ordered PbZr₀.₅Hf₀.₂₅Ti₀.₂₅O₃ (Amm2) / SCAN (remark: doubtful) / hole mass (harmonic mean over directions) 0.562 m_e
HfGeSi₄N₈ (I-4) / r2SCAN (remark: doubtful) / hole mass (harmonic mean over directions) 2.249 m_e